First-principles data

Formula, Symmetry, Case, Method, Result
ZrTi2N4, Cmcm, "neutral N vacancy, site 4c at 0 0.46 0.25, N-rich", r2SCAN, formation energy 0.90 eV
Ba2CaPt7B2(10-11) surface, "R-3m, #166", a half layer of Ca termination above Pt, r2SCAN, work function 2.83 eV